MgPt8 [I4/mmm]
functional: PBEsol
electronic DOS in a window of about ±0.2 eV centered on the Fermi energy: 0.943 states/eV per atom
G_Hill: 94.43 GPa
modulus of elasticity (Hill average): 252.1 GPa
stiffness matrix element C11: 397.2 GPa
stiffness matrix element C12: 156.3 GPa
stiffness matrix element C13: 209.5 GPa

Zn5S3Te2 [Cm], Te_S[0] (site 1 of 3), 30-atom cell, from the pure elements
functional: PET-OMat-S (machine-learned potential)
defect formation enthalpy ΔH_f: 0.70 eV

V2CoNiSi2 [R-3m], Va_Ni[0], 24-atom cell
functional: PBEsol
electronic DOS in a window of about ±0.4 eV centered on the Fermi energy: 0.887 states/eV per atom
total spin magnetic moment of the cell: 0.000 Bohr magnetons
maximum spin magnetic moment on a single atom: 0.000 Bohr magnetons

V2WGe6 [C222]
functional: PBEsol
electronic DOS in a window of about ±0.4 eV centered on the Fermi energy: 0.468 states/eV per atom